Computed values

## trigonal AlCo₂Si₂ [No. 164], Mn-on-Co substitution, substituted fraction x = 1/12
HSEsol results
mean density of states in a window of roughly ±0.4 eV centred on E_F: 0.288 states/eV per atom

## trigonal Co₃YLa₇ [No. 143], neutral La-site vacancy (site 2 of 3), 33 atoms per supercell
HSE06 results
mean density of states in a window of roughly ±0.4 eV centred on E_F: 0.855 states/eV per atom